Computed values

Within PET-OMat-S (machine-learned potential), ZnSb$_2$(001) surface [#205] (thickness t = 9.8 Å) is found to have a surface energy per unit area of 0.18 J m-2. Within RPBE, WZ AlAs(11-20) surface (thickness t = 16.2 Å) (remark: doubtful: it includes the strain energy of another functional's geometry) is found to have a surface energy per unit area of 0.58 J m-2. Within PBEsol, LaSi$_2$TaO$_8$(100) surface [#119] (thickness t = 6.9 Å) is found to have a surface energy per unit area of 0.54 J m-2. ordered In$_{0.4}$Ga$_{0.2}$Al$_{0.4}$Sb(100) surface [#44] (thickness t = 6.8 Å) was studied in PET-OMat-S (machine-learned potential), where its surface energy per unit area equals 0.44 J m-2. GaSb-I(110) surface (thickness t = 8.6 Å) was studied in LDA, where its surface energy per unit area equals 0.65 J m-2. Within r²SCAN, the (110) surface of Ni3Cu2Al5 [P4/mmm] (6.2 Å film) (remark: doubtful: it includes the strain energy of another functional's geometry) is found to have a surface energy per unit area of 1.56 J m-2. CrB-type HfNi(010) surface (thickness t = 14.6 Å) was studied in PBEsol, where its surface energy per unit area equals 1.90 J m-2. CdO(110) surface [#216] (thickness t = 7.2 Å) was studied in PET-OMAD-S (machine-learned potential), where its surface energy per unit area equals 0.82 J m-2. Experiment gives CdO (Fm-3m) a mean surface energy of 0.5 J/m² (rough surface enthalpy from heat of dissolution of powder, heat of solution calorimetry).